{"compound": "CuO6PtW", "space_group": "Pc", "method": "r²SCAN", "max. phonon frequency [cm-1]": 878, "frequency of the uppermost LO branch as q → 0 [cm-1]": 877, "arithmetic mean of the phonon frequencies [cm-1]": 382, "Θ_D from the first moment of the phonon DOS [K]": 732, "largest phonon band gap [cm-1]": 63, "zero-point energy [meV atom⁻¹]": 71.0}
{"compound": "Al2Ga2GeO8", "space_group": "C2/m", "method": "r²SCAN", "max. phonon frequency [cm-1]": 908, "frequency of the uppermost LO branch as q → 0 [cm-1]": 908, "arithmetic mean of the phonon frequencies [cm-1]": 446, "Θ_D from the first moment of the phonon DOS [K]": 856, "largest phonon band gap [cm-1]": 0, "zero-point energy [meV atom⁻¹]": 83.0}